{"compound": "AgGaOS", "space_group": "Pmm2", "method": "DFT-LDA", "remark": "doubtful", "electronic density of states near the Fermi level (within about 0.4 eV) [states/eV per atom]": 0.118}
{"compound": "NbSSe", "space_group": "Pm, #6", "method": "r2SCAN meta-GGA", "remark": "doubtful", "electronic density of states near the Fermi level (within about 0.4 eV) [states/eV per atom]": 0.585}
{"compound": "TaNbN2", "space_group": "Cm, #8", "system": "Hf atom occupying a Nb lattice site (HfNb) (site 1 of 2), 1 in 6", "method": "r2SCAN meta-GGA", "remark": "doubtful", "electronic density of states near the Fermi level (within about 0.4 eV) [states/eV per atom]": 0.185}
{"compound": "HfV2TiO8", "space_group": "Pm", "method": "GGA-PBEsol", "electronic density of states near the Fermi level (within about 0.4 eV) [states/eV per atom]": 0.226, "near-EF spin polarization [%]": 73.98}